DFT results

LAK on r2SCAN geometries predicts that an O atom (bonded to 2 In and 1 Ga; 2.62 Å from the defect) at interstitial H (charge -1; as H on metal; nearest metals In at 1.9 Å, Zn at 1.9 Å, In at 2.3 Å, Ga at 3.1 Å and In at 3.3 Å) in low-density a-InGaZnO4 (ρ = 4.75 g/cm³) (remark: such values missed their lab check; a learned potential made the glass; usually not the lowest form at this charge; includes a lasting rearrangement of the glass) has a ¹⁷O QCC (C_Q) of 3.61 MHz.